| Compound | Case | Functional | Remark | Stable charge across the gap of GaN [e] |
|---|---|---|---|---|
| a Ga dangling bond (backed by three N) with added F near the interface of SiO2 on GaN(1-100) | 0.6 Å into the GaN from interface 1 | HISS | one site in one model; shallow levels aren't counted; a lower structure may be missing | 0.00 |